Calculated properties

| compound | symmetry | case | functional | calculated E_gap [eV] |
|---|---|---|---|---|
| In2Al4PSb5 | Cm | -2.4% biaxial strain in the (001) plane | DFT-HSE06 | 1.06 |